Calculated properties

Calculations on Ca2RuRhO6 (C2/m) with r2SCAN meta-GGA yield a net magnetic moment μ of 0.00 Bohr magnetons per atom.

Calculations on VPd3 (P63/mmc) with MVS yield a net magnetic moment μ of 0.34 Bohr magnetons per atom.

With DFT (PBEsol), we obtain for the (010) surface of Fe4Co (Fmmm) (4.0 Å film) a net magnetic moment μ of 2.43 Bohr magnetons per atom.

Calculations on SrV3O8 (C2/m) with SOGGA yield a net magnetic moment μ of 0.08 Bohr magnetons per atom.

With LDA+SOC, we obtain for the (001) surface of Mn5Ga6 (Immm) (5.9 Å film) a net magnetic moment μ of 1.45 Bohr magnetons per atom.

Calculations on FeWO4Cl (P4/nmm) with r2SCAN+rVV10+SOC (remark: not the ground state) yield a net magnetic moment μ of 0.71 Bohr magnetons per atom.

Calculations on RuCo2Ni2Al5 (Cm) with DFT (PBEsol) (remark: doubtful: it relaxed to a cell whose proportions differ from the given one's by over 8%) yield a net magnetic moment μ of 0.13 Bohr magnetons per atom.

With r2SCAN meta-GGA, we obtain for Ru2IrRhCo3 (Pm) a net magnetic moment μ of 0.93 Bohr magnetons per atom.

Calculations on the (001) surface of NpS2 (P4/nmm) (7.5 Å film) with DFT (PBEsol) yield a net magnetic moment μ of 1.18 Bohr magnetons per atom.

Calculations on Pt2Pd2Ni5 (C2/m) with HSE06 hybrid DFT yield a net magnetic moment μ of 0.68 Bohr magnetons per atom.

Calculations on the (001) surface of λ-manganese(IV) oxide (4.0 Å film) with vdW-DF2 (remark: not the ground state) yield a net magnetic moment μ of 1.00 Bohr magnetons per atom.

Calculations on Sr2CoMoO6 (I4/m) with DFT-LDA yield a net magnetic moment μ of 0.30 Bohr magnetons per atom.

With HSE06 hybrid DFT, we obtain for MnAg8Cu2 (C2/m) a net magnetic moment μ of 0.41 Bohr magnetons per atom.

With DFT (PBEsol), we obtain for Fe3Ni (Immm) a net magnetic moment μ of 2.11 Bohr magnetons per atom.

With rVV10, we obtain for HfTi3Br10I2 (Cm) a net magnetic moment μ of 0.10 Bohr magnetons per atom.

Calculations on the (100) surface of Fe2ZnAl (I-4m2) (7.2 Å film) with r2SCAN+rVV10 yield a net magnetic moment μ of 1.29 Bohr magnetons per atom.